{"formula": "Ti2Y2O3S3", "sg": "P-4m2", "case": "under 2.5 GPa", "xc": "DFT (PBEsol)", "ΔV/V0 [%]": -2.427}
{"formula": "VBa6SiO10", "sg": "I-42m", "xc": "MACE-MPA-0 (machine-learned potential)", "remark": "without LO-TO splitting", "top zone-centre optical mode [cm-1]": 847}
{"formula": "ScBiAu2O4", "sg": "P-3m1", "case": "under biaxial strain of +0.75% in the (0001) plane", "xc": "SevenNet-l3i5 (machine-learned potential)", "E(ε) − E(0) [meV per atom]": 0.619, "average in-plane stress (σxx + σyy)/2 (tensile > 0) [GPa]": 0.792}
{"formula": "B2NSb", "sg": "P3m1", "xc": "rev-vdW-DF2", "DOS near EF (about ±0.2 eV) [states/eV per atom]": 0.245}
{"formula": "GeSi5", "sg": "P3m1", "xc": "RPBE", "mean atomic volume [Å3/atom]": 21.4}
{"formula": "NiCo3Si8", "sg": "Pm-3m", "case": "uniaxial strain ∥ [110]: +2%", "xc": "PET-OMat-S (machine-learned potential)", "E(ε) − E(0) [meV per atom]": 2.700, "uniaxial stress σ (positive in tension) [GPa]": 3.401}
{"formula": "AlGa3In2N6", "sg": "P3m1", "xc": "SevenNet-0+D3(BJ) (machine-learned potential)", "arithmetic mean of the Voigt and Reuss shear moduli [GPa]": 73.09, "Hill-averaged Young's modulus [GPa]": 191.6, "elastic constant C11 [GPa]": 268.0, "elastic constant C12 [GPa]": 125.0, "elastic constant C13 [GPa]": 104.6, "elastic constant C33 [GPa]": 317.0}
{"formula": "tetragonal SnK2Br6", "case": "uniaxial strain ∥ [100]: +1%", "xc": "DFT (PBE)", "cell parameter along the c axis [Å]": 11.16, "ρ_calc [g/cm³]": 3.498, "mean nearest-neighbour distance [Å]": 2.842, "minimum first-shell distance around K [Å]": 3.501, "longest K bond length in the first coordination shell [Å]": 3.815, "average transverse strain [%]": -0.267, "lab value": "unstrained SnK2Br6 (phase not stated): density = 3.783 g/cm³"}
{"formula": "WMoP2Cl2", "sg": "P-6m2", "case": "at 3 GPa", "xc": "DFT-LDA", "DOS near EF (about ±0.2 eV) [states/eV per atom]": 0.668}
{"formula": "Ga3InTe4", "sg": "P3m1", "case": "uniaxial strain ∥ [1-100]: +1%", "xc": "PBE+D3(BJ)", "E(ε) − E(0) [meV per atom]": 0.523, "uniaxial stress σ (positive in tension) [GPa]": 0.582}
{"formula": "YScGaN3", "sg": "P3m1", "xc": "DFT (PBE)", "formation enthalpy [eV atom⁻¹]": -1.14}
{"formula": "NbBaS3", "sg": "P63/mmc", "xc": "DFT-LDA", "formation enthalpy [eV atom⁻¹]": -1.67}